Calculated properties

At the r²SCAN level, AsPd5Tl (space group #123) shows a theoretical band gap of 0.00 eV.
At the r²SCAN+U level, CrCsF4 (space group #189) shows a theoretical band gap of 3.27 eV.